crystal  system  functional  shortest bond from adsorbate N to surface Hf [Å]  largest change in N-O bond length on adsorption [Å]
hydroxylated monoclinic HfO₂(1̄11) (2.3 terminal OH and 2.3 bridging OH per nm²) with adsorbed NO  coverage 0.76 × 10¹⁴ cm⁻², molecular state  r2SCAN+rVV10  2.50  -0.004